pyridine adsorbed on the clean Ta(110) surface, coverage 0.81 per nm², intact
functional: rev-vdW-DF2
shortest bond from adsorbate N to surface Ta: 2.05 Å

N2 adspecies on the Si termination of TaSi2(10-12)
functional: rev-vdW-DF2
shortest N–Ta bond length between adsorbate and surface: 2.18 Å
d(N–N) in the adsorbate: 1.12 Å